a-InGaZnO4 (cooling rate 3 K/ps), Ga atom (bonded to 5 O at 1.88 to 2.16 Å), pristine, quenched model 4 | r²SCAN with semicore states (remark: such values missed their lab check; a learned potential made the glass) | nuclear quadrupole coupling constant C_Q of ⁷¹Ga: -12.0 MHz